DFT results

At the r2SCAN level, MgGa2SiN4 (space group I-42m, No. 121) ((001) biaxial strain, ε = +3%) shows a (001) out-of-plane strain of -3.991 %. At the HSE06 level, CrCo2 (space group Fmmm, No. 69) shows a theoretical electronic band gap of 0.00 eV.